In experiments on MgS (Fm-3m), the density is 2.68 g/cm³ (pycnometry) and the cohesive energy is 739 kJ/mol (heats of formation). Calculations on rock-salt MgS with r²SCAN+rVV10 yield a density of 2.68 g cm⁻³, a decomposition energy ΔEd (compound minus competing phases) of -846 meV atom⁻¹ and a cohesion energy of 4.15 eV/atom.
Calculations on YAlTe3 (space group #36) with r²SCAN+rVV10 yield a net magnetic moment μ of 0.00 μB per atom.